formula; space group; case; method; result; experiment
ZrS2; P-3m1; -; a calculation of effective masses (r2SCAN on HSE06+D3's structure, without spin-orbit coupling); "hole mass in the lightest direction 0.26 mₑ; hole mass in the heaviest direction 2.42 mₑ; holes' distance to the next band at their edge 0.33 eV; electrons' least distance to the next band, among the states near their edge 2.37 eV; holes' least distance to the next band, among the states near their edge 0.24 eV; distance from the electrons' edge to the other spin's 0.00 eV"; -
LaBeB; #187; -; DFT (r2SCAN); volume 16.6 Å³ per atom; -
SrPtAl2Si; I4mm; -; DFT (r2SCAN); "density 6.17 g/cm³; energy above competing phases -13 meV/atom; cohesive energy 4.70 eV/atom; states at Fermi level 0.35 per eV per atom"; -
Y2Cu2Cd; Cmmm; -; r2SCAN, from the Fermi surface; mean plasma frequency 4.48 eV; -
BaPb(CO₃)₂; #25; -; DFT (r2SCAN); magnetic moment 0.00 μB per atom; -
KTh₂V₃O₁₂; #70; window: 120 400; DFT (r2SCAN); "strongest Raman line between 120 and 400 cm⁻¹ 370 cm⁻¹; scattering efficiency of the strongest Raman line between 120 and 400 cm⁻¹ 87.1 10⁻⁹ per cm and steradian; scattering efficiency of all the Raman lines between 120 and 400 cm⁻¹, longitudinal ones aside 365.6 10⁻⁹ per cm and steradian; share of the strongest Raman line between 120 and 400 cm⁻¹ in the spectrum's area 8 %; highest vibration at Γ, without the longitudinal shift 920 cm⁻¹"; -
Cu₂InCrS₄; #6; -; DFT (r2SCAN); formation energy -0.63 eV per atom; -
TlPd3O4; Fm-3m; -; DFT (r2SCAN); static dielectric constant 28.4; -
KSnGeH; #156; -; a fit to the RPA's screening (on r2SCAN's bands); inverse range of the screening 1.08 Å⁻¹; -
zircon-type scandium arsenate; -; -; DFT (r2SCAN); electron effective mass 0.61 electron masses; -
Mg2Zn3Se5; I-4m2; -; hybrid DFT (HSE06); calculated band gap 2.79 eV; -
TiHCl; #59; -; rev-vdW-DF2; magnetic moment 0.00 μB per atom; -
BaZn₂SnBi; #129; -; DFT (r2SCAN); "plasma energy in r2SCAN 4.51 eV; resistivity at 300 K of a square wire 8 nm wide in r2SCAN 46.9 μΩ cm; phonon-limited resistivity at 77 K by Ziman's formula in r2SCAN 7.09 μΩ cm; rise of the phonon-limited resistivity with temperature at 300 K in r2SCAN 0.34 % per K; Drude lifetime of the electrons at 300 K in r2SCAN 7.6 fs; ratio of the highest to the lowest resistivity by direction 13.95"; -
Ca5Sb3H; I4/mcm; -; hybrid DFT (HSE06); magnetic moment 0.00 μB per atom; -
LiYPt₂; #225; wavelength: 633, thickness: 10; PBEsol, from the optical spectrum; plasma energy of the free electrons 4.88 eV; -
B2 TiRu; -; -; DFT (r2SCAN); "density 8.53 g/cm³; energy above competing phases -284 meV/atom; states at Fermi level 0.23 per eV per atom"; -
ordered In₀.₅Ga₀.₅Se₀.₅S₀.₅; #187; -; r2SCAN+rVV10; magnetic moment 0.00 μB per atom; -
SrHg; Pm-3m; -; DFT (r2SCAN); magnetic moment 0.00 μB per atom; -
beryllium; #164; -; isotropic Eliashberg theory in r2SCAN; superconducting temperature by isotropic Eliashberg theory in r2SCAN 0.0 K; Be (hcp, P63/mmc): superconducting temperature = 0.026 K
ordered ZnGe₀.₅Si₀.₅As₂; #82; -; r2SCAN+rVV10; "density 5.07 g/cm³; energy above competing phases 0 meV/atom; cohesive energy 3.30 eV/atom"; -
Sc₂BN; #63; -; PBEsol, fully quasi-harmonic; mean linear thermal expansion at 300 K in the full quasi-harmonic approximation by PBEsol 7.5 10⁻⁶/K; -
Ba2ZnTeO6; Fm-3m; -; an optimally tuned hybrid (PBE-based, with a spin-orbit correction); calculated excess of the least direct gap over the band gap, by the optimally tuned hybrid 0.00 eV; -
InPo; #225; -; DFT (r2SCAN); volume 32.8 Å³ per atom; -
CdTi(BO₃)₂; #163; -; r2SCAN+rVV10; magnetic moment 0.00 μB per atom; -